formula & symmetry & system & theory & remark & result \\
\hline
ZnFe$_2$Co & P4mm, #99 & - & DFT (PBEsol) & - & density of states within about 0.2 eV of the Fermi level 0.981 states/eV per atom; mean Fermi velocity 1.909 10⁵ m/s; spin polarisation near the Fermi level -53.49 %; largest spin moment on one atom 2.521 μB \\
Cu$_2$Te$_3$ & R$\bar{3}$m, #166 & - & DFT-LDA & doubtful: it includes the strain energy of another functional's geometry & energy of formation 0.00 eV/atom \\
C$_{12}$H$_{12}$S$_4$ & P2$_1$/c, #14 & at 4 GPa & rVV10 & - & hole mass (harmonic mean over directions) 0.678 m_e \\
C8H6N2S6 & P21/c & at 0.5 GPa & rVV10 & - & lowest optical phonon at the zone centre (negative if imaginary) 27.84 cm⁻¹ \\